the gas-phase reaction Y(OMe)3 → Y(OMe)2 + OMe by PBE0-D3(BJ) → R(Y-O_LG) in the reactant, LG = leaving group 2.025 Å, sum of Wiberg-Mayer bond orders to the leaving ligand 0.88, relaxed bond stiffness (inverse compliance) of the bond being cleaved 292 N/m, QTAIM charge of the leaving ligand in the reactant -0.75 e, electronic dissociation energy to unrelaxed fragments 454 kJ/mol
gas-phase reaction YCp2(OSiMe3) → YCp2 + OSiMe3 by PBE0-D3(BJ) → R(Y-O_LG) in the reactant, LG = leaving group 2.046 Å, sum of Wiberg-Mayer bond orders to the leaving ligand 0.87, relaxed bond stiffness (inverse compliance) of the bond being cleaved 258 N/m, QTAIM charge of the leaving ligand in the reactant -0.75 e, electronic dissociation energy to unrelaxed fragments 556 kJ/mol